PdAg4F7 (P1, triclinic) / DFT (r2SCAN) / occupation n_4d per Ag atom 9.8 / silver 4d band centre (filled states only, valence band top at zero) -1.49 eV / occupation n_4d per Pd atom 8.3 / palladium 4d band centre (filled states only, valence band top at zero) -2.07 eV / occupation n_2p per F atom 5.7 / fluorine 2p band centre (filled states only, valence band top at zero) -4.13 eV
Pd5FeSe (P4/mmm, tetragonal) / DFT (r2SCAN) (remark: metallic, and in good metals electrons carry most of the heat) / Pugh ratio (K/G) 3.02 / longitudinal sound velocity 4.65 km s⁻¹ / sound velocity vT (shear mode) 2.23 km s⁻¹ / Debye-averaged speed of sound 2.50 km s⁻¹ / Debye temperature (ΘD) 298 K / minimum lattice contribution to the thermal conductivity 0.81 W/mK
VInScCl6 (P-31c, trigonal) / r2SCAN+U+rVV10 shifted to the HSE06 gap / ordinary-ray index of refraction at a wavelength of 589 nm 1.95 / refractive index at 589 nm for light polarized along c 1.97
PtLaGe3 (P2/m, monoclinic) / DFT (r2SCAN) / plasma frequency 3.62 eV / root mean square (RMS) electron velocity on the Fermi surface 6.03 ×10⁵ m/s / figure of merit ρ0λ 24.4 ×10⁻¹⁶ Ω m² / ωp,min 2.15 eV / maximum Drude plasma frequency 4.30 eV / ρλ along the most favorable axis 18.5 ×10⁻¹⁶ Ω m²